DFT results

When Sc4SbTe3 (space group P6_3/mmc) is calculated with r²SCAN+D4, from the optical spectrum, the Drude plasma frequency is 2.72 eV.
We ran an optimally tuned hybrid (PBE-based) on Cd(SH)I (space group P6_3mc) and found that its tuned fraction of short-range exact exchange is 43.9 % and its ⟨r²⟩ − ⟨r⟩² of the Wannier function used for tuning is 3.35 Å².
When Sn3Te4 (space group Pm-3m) is calculated with r²SCAN+rVV10, the net magnetic moment μ is 0.00 Bohr magnetons per atom.
We ran DFT-r2SCAN on Ra3CdO4 (space group R-3c) and found that its shear modulus is 28 GPa and its elastic modulus is 75 GPa.
When the (100) surface of W2Mo3Si3 (space group Ibam) is calculated with DFT-r2SCAN, the γ_surf is 2.64 J/m2.
When Ho3TlN (space group Pm-3m) is calculated with DFT-r2SCAN, the shear modulus is 72 GPa and the elastic modulus is 173 GPa.
We ran DFT-r2SCAN on Nb4Fe4Si7 (space group I4/mmm) and found that its net magnetic moment μ is 0.00 Bohr magnetons per atom.
We ran DFT-r2SCAN on Dy2ZrS5 (space group Pnma) and found that its theoretical density is 5.90 g/cm³ and its energy relative to competing phases is -10 meV atom⁻¹.
We ran r²SCAN+rVV10 on BaSnSb2 (space group P21/m) (remark: only rough, in a semimetal) and found that its intermediate-to-maximum principal plasma frequency ratio is 0.79.
When AgZnGaS3 (space group Cm) is calculated with r²SCAN+rVV10, the net magnetic moment μ is 0.00 Bohr magnetons per atom.
When RaRhP(210) surface (space group P2_13) is calculated with DFT-r2SCAN, the work function Φ is 2.70 eV.
We ran DFT-HSE06 on Zn2SnGeP4 (space group I-4) and found that its calculated smallest direct gap is 2.01 eV.